AM05 run on HfTi2N3 in P-3m1, (10-10) surface, 7.9 Å film finished: calculated bandgap = 0.00 eV
HSE06@PBE run on AlInO3 in Cc, monoclinic, (0 1 0) slab, film thickness 12.3 Å finished: calculated bandgap = 3.70 eV
PW91 run on Sn2Si2SO7 in Cm, monoclinic finished: calculated bandgap = 1.01 eV
PBE run on lithium hexafluorohafnate in P-31m, trigonal, (10-10) slab, film thickness 17.2 Å finished: calculated bandgap = 7.63 eV
PBE run on ordered PdSe0.25S1.75 in R3, rhombohedral finished: calculated bandgap = 0.00 eV
RPBE run on ordered Ge0.5Si0.5O2 in Cmmm, orthorhombic finished: calculated bandgap = 2.79 eV
r²SCAN+D4 run on Na3LiH4 in Pm-3m finished: calculated bandgap = 4.13 eV
HSE06 run on antimony telluride in R-3m, rhombohedral, isolated sheet, 1L nanosheet finished: calculated bandgap = 1.02 eV; vs experiment: bulk Sb2Te3 (tetradymite, R-3m): band gap = 0.3 eV (298 K)
HSE06 run on titanium orthosilicate in Imm2, orthorhombic, (1 1 0) slab, film thickness 14.6 Å finished: calculated bandgap = 1.96 eV
PBE run on ordered W0.5Mo0.5O3 in Pm, monoclinic, isolated sheet, 2-layer-thick film finished: calculated bandgap = 0.49 eV
SCAN run on ordered W0.5Mo0.5Si2, film with its surfaces parallel to the (100) planes, ~8 Å slab cut parallel to {001} of the tetragonal parent structure, with Ge occupying the outermost Si sites finished: calculated bandgap = 0.00 eV
HSE06@PBE run on wurtzite zinc selenide in P63mc, hexagonal, (11-20) slab, film thickness 6.0 Å finished: calculated bandgap = 3.32 eV; vs experiment: bulk ZnSe (wurtzite, P63mc): band gap = 2.8 eV